First-principles data

amorphous Si₃N₄ with surface densities of 4.3 NH₂ and 4.3 NH per nm², reaction NH2* + triazole → C2H2N3* + NH3 (triazole = 1,2,4-triazole), 1.16 nm² surface unit cell, gas-phase pressure of 10 Pa by transition-state theory on optB88-vdW//r²SCAN+rVV10 (remark: r2SCAN+rVV10 missed its lab check on sticking probabilities; a lower path may exist; its edge-sharing tetrahedra may be unusually reactive; one patch of a glass that a learned potential made; the slab has a lower form) → Arrhenius activation energy referenced to the adsorbed state at 250 °C 1.36 eV, log10[k(250 °C)/s⁻¹] for the adsorbed precursor state reacting -0.7, log10 k_r (reverse reaction, k_r in s⁻¹) at 250 °C 0.7, base-10 logarithm of the reactive sticking coefficient, 250 °C -7.9
SiOCH model surface of methylated a-SiO₂ (2.8 Si-CH₃/nm², 1.4 OH/nm²), reaction O-H* + Si2Cl6 → O-Si(SiCl3)Cl2* + HCl, 1.45 nm² surface unit cell, gas-phase pressure of 10 Pa by transition-state theory on HSE06-D3(BJ)//r²SCAN+rVV10 (remark: r2SCAN+rVV10 missed its lab check on sticking probabilities; one patch of a glass that a learned potential made; the slab may have a lower form) → Arrhenius activation energy referenced to the adsorbed state at 250 °C 0.84 eV, log10[k(250 °C)/s⁻¹] for the adsorbed precursor state reacting 2.9, log10 k_r (reverse reaction, k_r in s⁻¹) at 250 °C 0.6, base-10 logarithm of the reactive sticking coefficient, 250 °C -8.1
W(110) (clean surface), reaction Hf(NEtMe)4 → C12H31HfN4* + H* (by C-H scission; Hf(NEtMe)4 = tetrakis(ethylmethylamido)hafnium) at a full inhibitor layer of 3-hexyne (bound by hexyne → C6H9* + ½ H2; 3.4 per nm²), 1.48 nm² surface unit cell, gas-phase pressure of 10 Pa by transition-state theory on optB88-vdW//r²SCAN+rVV10 (remark: not checked against measurements; with estimated vibrations) → Arrhenius activation energy referenced to the adsorbed state at 250 °C 2.01 eV, log10[k(250 °C)/s⁻¹] for the adsorbed precursor state reacting -10.0, log10 k_r (reverse reaction, k_r in s⁻¹) at 250 °C 5.4, base-10 logarithm of the reactive sticking coefficient, 250 °C -21.3
Pt(111) (clean surface), reaction RuO4 → RuO3* + O*, 1.07 nm² surface unit cell, gas-phase pressure of 10 Pa by transition-state theory on rev-vdW-DF2//r²SCAN+rVV10 (remark: this method missed its lab check on sticking probabilities; a structure isn't fully relaxed; its electronic state is in doubt) → Arrhenius activation energy referenced to the adsorbed state at 250 °C 0.63 eV, log10[k(250 °C)/s⁻¹] for the adsorbed precursor state reacting 6.3, log10 k_r (reverse reaction, k_r in s⁻¹) at 250 °C 8.0, log₁₀ of the forward reaction rate per surface site (s⁻¹) at 250 °C, back reaction ignored 4.2
AlN(0001), with NH2 on three in four of the top Al atoms and NH3 on the rest, reaction N-H* + MoO2(acac)2 → N-MoO(OH)(acac)2* (MoO2(acac)2 = bis(acetylacetonato)dioxomolybdenum), 1.00 nm² cell, gas at 10 Pa by transition-state theory on HSE06-D3(BJ)//r²SCAN+rVV10 (remark: r2SCAN+rVV10 missed its lab check on sticking probabilities; a higher saddle may lie on the way; crowded by its periodic images; other bonds change too; the polar slab has an unscreened field; with estimated vibrations) → Arrhenius activation energy referenced to the adsorbed state at 250 °C 1.23 eV, log10[k(250 °C)/s⁻¹] for the adsorbed precursor state reacting -0.8, log10 k_r (reverse reaction, k_r in s⁻¹) at 250 °C 3.5, log₁₀ of the forward reaction rate per surface site (s⁻¹) at 250 °C, back reaction ignored -6.3
bare Cu(111), reaction SiMe3(NHSiMe3) → C6H18NSi2* + H* (by C-H scission; SiMe3(NHSiMe3) = hexamethyldisilazane), 0.88 nm² cell, gas at 10 Pa by transition-state theory on optB88-vdW//r²SCAN+rVV10 (remark: r2SCAN+rVV10 missed its lab check on sticking probabilities; crowded by its periodic images) → Arrhenius activation energy referenced to the adsorbed state at 250 °C 1.34 eV, log10[k(250 °C)/s⁻¹] for the adsorbed precursor state reacting -1.4, log10 k_r (reverse reaction, k_r in s⁻¹) at 250 °C 6.8, base-10 logarithm of the reactive sticking coefficient, 250 °C -9.9
Ru(0001) (clean surface), reaction Hf(NMe2)4 → C8H23HfN4* + H* (by C-H scission; Hf(NMe2)4 = tetrakis(dimethylamido)hafnium) at a full inhibitor layer of 1,3-dimethylimidazol-2-ylidene (bound by IMe → C5H7N2* + ½ H2; 3.8 per nm²), less one molecule per cell,, 1.57 nm² surface unit cell, gas-phase pressure of 10 Pa by transition-state theory on rev-vdW-DF2//r²SCAN+rVV10 (remark: not checked against measurements; with estimated vibrations) → Arrhenius activation energy referenced to the adsorbed state at 250 °C 1.18 eV, log10[k(250 °C)/s⁻¹] for the adsorbed precursor state reacting -2.7, log10 k_r (reverse reaction, k_r in s⁻¹) at 250 °C 4.2, base-10 logarithm of the reactive sticking coefficient, 250 °C -14.7
non-crystalline RuO₂ skin on Ru(0001) carrying 3.8 OH groups per nm² (native oxide of ruthenium, modelled), reaction HfCl4 → HfCl3* + Cl* at a full inhibitor layer of bis(dimethylamino)dimethylsilane (bound by SiMe2(NMe2)2 + H* → SiC4H12N* + C2H7N; 1.9 per nm²), less one molecule per cell,, 1.57 nm² surface unit cell, gas-phase pressure of 10 Pa by transition-state theory on r²SCAN+rVV10 (remark: not checked against measurements; one patch of a glass that a learned potential made; with estimated vibrations) → Arrhenius activation energy referenced to the adsorbed state at 250 °C 0.06 eV, log10 of the attempt frequency for reaction from the adsorbed state in s⁻¹ at 250 °C 13.1, log10[k(250 °C)/s⁻¹] for the adsorbed precursor state reacting 12.6, log10 k_r (reverse reaction, k_r in s⁻¹) at 250 °C 3.4, base-10 logarithm of the reactive sticking coefficient, 250 °C 0.0
amorphous HfO2 with 6.7 OH per nm², reaction O-H* + Ti(NMe2)4 → O-Ti(NMe2)3* + HNMe2 (Ti(NMe2)4 = tetrakis(dimethylamido)titanium), 1.19 nm² cell, gas at 10 Pa by transition-state theory on optB88-vdW//r²SCAN+rVV10 (remark: r2SCAN+rVV10 missed its lab check on sticking probabilities; includes a rearrangement of the surface; one patch of a glass that a learned potential made; other bonds change too) → Arrhenius activation energy referenced to the adsorbed state at 250 °C 0.05 eV, log10[k(250 °C)/s⁻¹] for the adsorbed precursor state reacting 12.1
Mo(110) (clean surface), reaction Ru(tmm)(CO)3 → Ru(tmm)(CO)2* + CO* (Ru(tmm)(CO)3 = tricarbonyl(trimethylenemethane)ruthenium) at a full inhibitor layer of (dimethylamino)trimethylsilane (bound by SiMe3(NMe2) → SiC5H14N* + ½ H2; 2.0 per nm²), less one molecule per cell,, 1.54 nm² surface unit cell, gas-phase pressure of 10 Pa by transition-state theory on rev-vdW-DF2//r²SCAN+rVV10 (remark: not checked against measurements; from a constrained structure, not a true saddle; with estimated vibrations) → Arrhenius activation energy referenced to the adsorbed state at 250 °C 0.51 eV, log10[k(250 °C)/s⁻¹] for the adsorbed precursor state reacting 8.2, log10 k_r (reverse reaction, k_r in s⁻¹) at 250 °C 12.3, log₁₀ of the forward reaction rate per surface site (s⁻¹) at 250 °C, back reaction ignored 4.2
bare amorphous Al₂O₃ surface, reaction SiMe3(NMe2) → SiC4H12N* + CH3* (SiMe3(NMe2) = (dimethylamino)trimethylsilane), 1.11 nm² surface unit cell, gas-phase pressure of 10 Pa by transition-state theory on rev-vdW-DF2//r²SCAN+rVV10 (remark: this method missed its lab check on sticking probabilities; one patch of a glass that a learned potential made; with estimated vibrations) → Arrhenius activation energy referenced to the adsorbed state at 250 °C 0.98 eV, log10[k(250 °C)/s⁻¹] for the adsorbed precursor state reacting 2.6, log10 k_r (reverse reaction, k_r in s⁻¹) at 250 °C -3.9, base-10 logarithm of the reactive sticking coefficient, 250 °C -0.9
clean TiN(100), reaction SiH3(nBu) → SiH2(nBu)* + H* (SiH3(nBu) = butylsilane), 1.16 nm² surface unit cell, gas-phase pressure of 10 Pa by transition-state theory on r²SCAN+rVV10 (remark: this method missed its lab check on sticking probabilities) → Arrhenius activation energy referenced to the adsorbed state at 250 °C 1.01 eV, log10 of the attempt frequency for reaction from the adsorbed state in s⁻¹ at 250 °C 14.5, log10[k(250 °C)/s⁻¹] for the adsorbed precursor state reacting 4.7, log10 k_r (reverse reaction, k_r in s⁻¹) at 250 °C 8.7, base-10 logarithm of the reactive sticking coefficient, 250 °C -3.2
Cu₂O(100) with 5.6 bridging OH per 100 Å² (model for the native oxide on copper), reaction OH* + EtOH → OEt* + H2O (EtOH = ethanol), 1.43 nm² surface unit cell, gas-phase pressure of 10 Pa by transition-state theory on rev-vdW-DF2//r²SCAN+rVV10 (remark: this method missed its lab check on sticking probabilities; a lower path may exist) → Arrhenius activation energy referenced to the adsorbed state at 250 °C 0.71 eV, log10[k(250 °C)/s⁻¹] for the adsorbed precursor state reacting 5.2, log10 k_r (reverse reaction, k_r in s⁻¹) at 250 °C 6.5, base-10 logarithm of the reactive sticking coefficient, 250 °C -5.9
monoclinic ZrO₂(1̄11), hydroxylated (4.5 bridging OH per nm²), reaction O-H* + MoO2Cl2 → O-MoO2Cl* + HCl at a full inhibitor layer of aniline (bound by aniline + OH* → C6H6N* + H2O; 2.3 per nm²), 1.33 nm² surface unit cell, gas-phase pressure of 10 Pa by transition-state theory on optB88-vdW//r²SCAN+rVV10 (remark: not checked against measurements; from a constrained structure, not a true saddle; the products lie above the transition state; with estimated vibrations) → Arrhenius activation energy referenced to the adsorbed state at 400 °C 1.50 eV, log10[k(400 °C)/s⁻¹] for the adsorbed precursor state reacting 2.0, base-10 logarithm of the reactive sticking coefficient, 400 °C -2.3
amorphous TiO₂ with 4.1×10¹⁴ OH/cm², reaction [C4H10O3P]H* + HfCl4 → [C4H10O3P]HfCl3* + HCl at a full inhibitor layer of butylphosphonic acid (bound by BuPO3H2 + OH* → PC4H10O3* + H2O; 3.4 per nm²), less one molecule per cell,, 1.46 nm² surface unit cell, gas-phase pressure of 10 Pa by transition-state theory on rev-vdW-DF2//r²SCAN+rVV10 (remark: not checked against measurements; an unconfirmed saddle; one patch of a glass that a learned potential made; the reference layer relaxed to a lower form; with estimated vibrations) → Arrhenius activation energy referenced to the adsorbed state at 250 °C 0.64 eV, log10[k(250 °C)/s⁻¹] for the adsorbed precursor state reacting 6.9, log10 k_r (reverse reaction, k_r in s⁻¹) at 250 °C 11.6, base-10 logarithm of the reactive sticking coefficient, 250 °C 0.0